We ran DFT (r2SCAN) on FeRuSi2 in P21 and found that its B0 is 202 GPa.

When MgZn4InAlO8 in Pm is calculated with DFT (r2SCAN) (remark: or more), the mh* along the heaviest direction is 50 m0.

When the (001) surface plane of TiWO4 in Cmcm is calculated with r2SCAN+rVV10, the E_vac − EF is 4.6 eV.

We ran DFT (r2SCAN) on ZnBeS2 in R3m and found that its B0 is 86 GPa.

We ran hybrid DFT (HSE06) on rhombohedral perovskite LAO (temperature: 600) and found that its c-axis κl at T = 600 K obtained by solving the BTE at the HSE06 level is 5.65 W/m·K.

We ran r2SCANh on AcPSe3 in P21/m and found that its static dielectric constant ε0 is 15.

We ran perturbation theory (r2SCAN) on Ba4Bi2O in I4mm and found that its high-frequency dielectric constant used as input to AMSET is 8.8.

We ran DFT (r2SCAN) on NaZnSnBi in P212121 and found that its atomic volume is 28 Å³ per atom.